r2SCAN+rVV10 gives the reaction O-Hf(C5H5)(NMe2)2* → O-HfH(C5H5)(NMe2)* + MeN=CH2 (β-hydride elimination; following O-H* + HfCp(NMe2)3 → O-Hf(C5H5)(NMe2)2* + HNMe2; the grafted Hf is bonded to one O of the surface) on α-cristobalite SiO$_2$(101) with 4.9 single Si-OH groups per nm² (1.63 nm² simulation cell) an interatomic distance of the newly created Hf-H bond in the reaction product of 1.89 Å.